{"formula": "C14H19CrNO2S2", "sg": "#2", "xc": "r2SCAN+rVV10", "conduction-band density-of-states effective mass [m0]": 6.4, "N_c at 300 K [per cm³]": 4e+20, "splitting between the lowest and second-lowest conduction bands [eV]": 0.03, "hole eff. mass [m0]": 48, "valence band DOS mass [m0]": 16, "valence band effective density of states N_v at 300 K [per cm³]": 1.5e+21}
{"formula": "KBS3", "sg": "#14", "xc": "r²SCAN", "conduction-band density-of-states effective mass [m0]": 4.5, "N_c at 300 K [per cm³]": 2.4e+20, "splitting between the lowest and second-lowest conduction bands [eV]": 0.00, "hole eff. mass [m0]": 1.8, "valence band DOS mass [m0]": 2.5, "valence band effective density of states N_v at 300 K [per cm³]": 1e+20}